AgO$_2$Sr (space group C2/m) / r2SCAN / bulk modulus B$_0$: 92 GPa
O$_2$Sb$_3$Sr$_6$ (space group I4/mmm) / MACE-MPA-0 (machine-learned potential) / bulk modulus B$_0$: 36 GPa
Ni$_2$Ti$_3$Zr$_2$ (space group C2/m) / PBEsol / bulk modulus B$_0$: 133 GPa
lutetium pyrogermanate (Lu$_2$Ge$_2$O$_7$) (space group C2/m) / MACE-MPA-0+D3(BJ) (machine-learned potential) / bulk modulus B$_0$: 146 GPa
Mo$_8$Ti (space group I4/mmm) / EAM (force field) / bulk modulus B$_0$: 239 GPa
MnRu$_3$V$_2$ (space group P4/mmm) / MACE-MPA-0 (machine-learned potential) (remark: not the ground state) / bulk modulus B$_0$: 213 GPa
barium hafnium sulfide (BaHfS$_3$) (space group Cmcm) / PET-OMAD-S (machine-learned potential) / bulk modulus B$_0$: 58 GPa
Ir$_5$Ta$_4$Zn (space group P4/mmm) / PET-OMat-S (machine-learned potential) / bulk modulus B$_0$: 237 GPa